Computed values

formula	system	method	remark	result
initially unpassivated copper (110) surface with fluorine adsorbed to an areal density of 11.2 atoms/nm²	reaction 1/2 F2(g) → F(surface), 0.72 nm² supercell	r²SCAN+rVV10	this method missed its lab check; a rebuilt layer, which a real surface needn't reach	mean ΔE_rxn from zero up to this coverage -3.14 eV; mean energy of reaction for raising the coverage from 8.4 per nm² to this value -2.77 eV
initially bare Au(100), after adsorbing 11.9 Br per nm²	reaction 1/2 Br2(g) → Br(surface), 1.34 nm² cell	RPBE//r²SCAN+rVV10	r2SCAN+rVV10 missed its lab check; a rebuilt layer, which a real surface needn't reach	mean ΔE_rxn from zero up to this coverage -0.38 eV; mean energy of reaction for raising the coverage from 8.9 per nm² to this value -0.13 eV